| compound | space group | case | theory | remark | formation enthalpy [eV] |
|---|---|---|---|---|---|
| ZrNb$_5$N$_6$ (zirconium niobium nitride) | P-6m2, #187 | neutral V$_{Nb}$ center (site 3 of 3), 48 atoms per supercell, pure elements as reference | r2SCAN+SOC | doubtful: it includes the strain energy of another functional's geometry | 2.57 |
| TaTi$_2$SnSe$_8$ (tantalum titanium tin selenide) | P3m1, #156 | neutral V$_{Se}$ center (site 5 of 8), 36 atoms per supercell, pure elements as reference | HSE06+D3(BJ) | doubtful: it includes the strain energy of another functional's geometry | 3.00 |
| RaGa$_2$SiSe$_6$ | P1, #1 | neutral Se$_{i}$ center, 30 atoms per supercell, pure elements as reference | rev-vdW-DF2 | doubtful: it includes the strain energy of another functional's geometry | 1.46 |
| SrCaNI | R3m, #160 | neutral V$_{Sr}$ center, 28 atoms per supercell, pure elements as reference | HSE06 | doubtful: it includes the strain energy of another functional's geometry | 4.40 |
| Hf-Cr-Ru-Al compound HfCrRuAl | F-43m, #216 | neutral V$_{Al}$ center, 32 atoms per supercell, pure elements as reference | LAK | doubtful: it includes the strain energy of another functional's geometry | 4.89 |
| ordered GaP$_{0.25}$As$_{0.375}$Sb$_{0.375}$ | Pm, #6 | neutral V$_{Ga}$ center (site 4 of 8), 32 atoms per supercell, pure elements as reference | PBEsol | doubtful | 2.40 |
| Ca-Y-Au-Ga compound CaYAu$_2$Ga$_4$ | Amm2, #38 | neutral V$_{Ga}$ center (site 1 of 2), 32 atoms per supercell, pure elements as reference | r2SCAN+SOC | doubtful: it includes the strain energy of another functional's geometry | 1.33 |
| Ti-V-Mn compound Ti$_3$VMn$_4$ | P4/mmm, #123 | neutral vanadium antisite on the Ti site (site 1 of 2), 32 atoms per supercell, pure elements as reference | PBEsol | - | -0.15 |
| ordered Hf$_2$In$_{0.5}$Ga$_{0.5}$ | P4/mcc, #124 | neutral V$_{Hf}$ center, 24 atoms per supercell, pure elements as reference | PBEsol | - | 2.70 |
| SiO$_2$ | Cmc2$_1$, #36 | neutral Ar$_{i}$ center, O-rich case, periodic cell with 24 atoms | PBEsol | - | 0.21 |
| CsScHgF$_6$ (cesium scandium mercury fluoride) | P312, #149 | neutral H$_{i}$ center, 27 atoms per supercell, pure elements as reference | LDA | doubtful: it includes the strain energy of another functional's geometry | 0.47 |
| Pb7S5Se2 | P-1 | neutral Pb vacancy (site 2 of 4), 28-atom cell, from the pure elements | r2SCAN | doubtful | 2.42 |
| Ag4GeSb3Te8 | R-3m | neutral Ag vacancy (site 1 of 2), 32-atom cell, from the pure elements | r2SCAN-L | doubtful: it includes the strain energy of another functional's geometry | 0.15 |
| Pb2SeTe | Pmm2 | neutral Se vacancy, 32-atom cell, from the pure elements | r2SCAN+SOC | doubtful: it includes the strain energy of another functional's geometry | 2.10 |
| Sr-Sn compound Sr$_5$Sn$_3$ | Fmmm, #69 | neutral Sn$_{i}$ center, Sn-rich case, periodic cell with 32 atoms | r2SCAN | - | 0.41 |
| Ta-Nb-W compound Ta$_5$NbW$_6$ | Immm, #71 | neutral V$_{Ta}$ center (site 1 of 3), 24 atoms per supercell, pure elements as reference | PBEsol | - | 5.09 |